Task: estimate the hybrid DFT (HSE06) result for MgLaSn (space group P4/nmm).
Answer: DOS near E_F (about ±0.2 eV) 0.670 states/eV per atom